DFT results

Q: What does rSCAN give for orthorhombic La<sub>4</sub>NbZrO<sub>10</sub> [Amm2] (remark: doubtful: it includes the strain energy of another functional's geometry)?
A: The formation energy is -3.53 eV/atom.